Simulation summary

Ta4NiP [P4/mcc] was studied in DFT-r2SCAN, where its Tc with μ* = 0.10 equals 2.1 K and its Tc with μ* = 0.16 equals 0.60 K.